{"formula": "bulk GaAs (F-43m) in which Zn substitutes for 6.25% of the Ga (N_Zn = 1.4×10²¹ cm⁻³)", "case": "periodic dopants in charge state q = 0, undoped lattice parameters from r2SCAN, w/o SOC", "xc": "TASK on r2SCAN geometries", "remark": "not checked against measurements", "carrier group velocity at the Fermi surface divided by that of the pristine host band, corrected for the array's zone folding": 0.99, "Bloch character of the unfolded band at the Fermi energy [%]": 88, "Zn character of the band at the Fermi surface [%]": 4.4, "Fermi-surface band character from the original atom on the dopant site, before substitution [%]": 1.7}
{"formula": "bare ruthenium(0001)", "case": "reaction HfCp(NMe2)3 → C11H22HfN3* + H* (by C-H scission; HfCp(NMe2)3 = (cyclopentadienyl)tris(dimethylamido)hafnium) at a full inhibitor layer of diethyl sulfide (bound by Et2S → C2H5S* + C2H5*; 2.5 per nm²), supercell area of 1.57 nm²", "xc": "r2SCAN+rVV10", "remark": "not checked against measurements; an unconfirmed saddle; the inhibitors move aside, over an unknown barrier", "ΔE‡ relative to the separated reactants [eV]": 0.29, "activation barrier relative to the adsorbed state [eV]": 1.19, "ΔETS = ETS(with inhibitor) − ETS(without inhibitor), best site on each surface [eV]": 3.35}
{"formula": "the gas-phase dissociation SiBrI2 → SiBrI + I", "xc": "ωB97M-V//ωB97X-D3(BJ)", "remark": "not checked against measurements", "bond dissociation energy at 0 K [eV]": 1.32}
{"formula": "Si0.5Ge0.5(100)-(2×1), with one H on each dimer atom", "case": "etch step (*Ge)Ge(OH)3 + H2O(g) + H2O(g) → *GeH + Ge(OH)4(g) + H2O(g) (H2O breaking the last Ge-Ge back bond, with a second H2O as the proton's relay; once the site has reacted with 2 H2O), cell area 1.22 nm²", "xc": "ωB97M-V//r2SCAN+rVV10", "remark": "not checked against measurements; one random arrangement of the alloy", "total co-adsorption energy of the two molecules in the initial state, negative for binding [eV]": -0.92, "reaction energy from the separated reactants to the separated products [eV]": 0.26, "ΔE from separated reactants to adsorbed products, prior to desorption [eV]": -0.66, "desorption energy of the two gaseous products together [eV]": 0.92}
{"formula": "Fe", "sg": "Im-3m, cubic", "case": "decohesion at a (110) layer of tin atoms substituting for iron, Sn areal density 4.55 nm⁻², i.e. 1 per 4 in-plane primitive cells, uncharged cell, interlayer spacing 1.97 Å at the cut", "xc": "DFT (PBEsol)", "traction at a rigid opening displacement of 2.2 Å [GPa]": 5.60}
{"formula": "gas-phase reaction RuI3 → RuI2 + I", "xc": "CCSD(T)//PBE0-D3(BJ)", "remark": "not checked against measurements; spin-orbit coupling is treated only roughly; the program warned about an electronic state", "bond dissociation enthalpy, ΔH_298 [kJ/mol]": 147.8}
{"formula": "GeCl2(NCO)⁻ formation by electron attachment to gas-phase GeCl3(NCO) with loss of a neutral chlorine atom", "xc": "r2SCAN-D4//ωB97X-D3(BJ)", "remark": "not checked against measurements", "thermochemical threshold at 0 K [eV]": 0.01}
{"formula": "*AlH3I → *AlH2I + *H on theta-CuAl2(001) (Al-terminated)", "xc": "rev-vdW-DF2", "remark": "this method puts whole depositions too far uphill", "reaction energy with each species adsorbed separately [eV]": 0.32}